First-principles data

With r2SCAN on HSE06 geometries, we obtain for platinum at the silicon position (Pt_Si) in 3C-SiC (space group F-43m) (3C polytype, charge +1, spin 1/2, about C1 symmetry, nucleus: C with 3 Si at 1.86 to 1.89 Å and 1 Pt at 2.03 Å, 2.03 Å from the atom with the most spin) a spin density integrated over the atom's Voronoi cell of 0.219 electrons.

With r2SCAN on HSE06 geometries, we obtain for tungsten at the hafnium position (W_Hf) in polar orthorhombic HfO2 (space group Pca2_1) (charge -3, spin 1/2, about C1 symmetry, nucleus: Hf with 7 O at 2.04 to 2.51 Å, 2.94 Å from the atom with the most spin) (remark: the electron may be partly the host's own) a spin density integrated over the atom's Voronoi cell of -0.015 electrons.